Compound & Symmetry & Method & Energy above hull [meV/atom] & Cohesive energy [eV/atom] & Density [g/cm³] & Formation energy with spin-orbit coupling [eV/atom] \\
\hline
PuGeF$_{7}$ & P2$_{1}$ & r2SCAN & 0.0 & 4.80 & 5.75 & -3.311 \\